Simulation summary

crystal & symmetry & case & theory & remark & surface energy per unit area [J/m²] \\
\hline
NiAs-type chromium antimonide(10$\bar{1}$0) & P6$_{3}$/mmc & film 10.4 angstroms in thickness & r²SCAN & doubtful: it includes the strain energy of another functional's geometry & 0.9 \\
Ga$_{3}$Nb(100) & I4/mmm & film 3.8 angstroms in thickness & GGA-PBE & doubtful: it includes the strain energy of another functional's geometry & 1.6 \\
In$_{2}$N$_{4}$ScY(11$\bar{2}$0) & R$\bar{3}$m & film 5.0 angstroms in thickness & GGA-PBEsol & - & 2.2 \\
ClFPb(11$\bar{2}$0) & P6$_{3}$/mmc & film 4.3 angstroms in thickness & r²SCAN & - & 0.3 \\